Crystal; System; Functional; Remark; Solute segregation energy, referenced to a substitutional site in bulk WSi2 (negative values favour segregation) [eV]
substitutional Sb on Si sites at the (114)[1-10] symmetric tilt grain boundary of C11b-WSi2; substituted for the most compressed Si atom, one solute atom per 0.82 nm² of grain boundary; r2SCAN meta-GGA; not checked against measurements; 0.32